Computed values

CoGa2 (Cmcm), (001) surface, 6.9 Å film by HISS (remark: doubtful: it includes the strain energy of another functional's geometry) => E_surf 1.4 J/m^2
NaLi4NBr2 (#166), (11-20) surface plane, t_film = 3.8 Å by r2SCAN+D3(BJ)-ATM => E_surf 0.4 J/m^2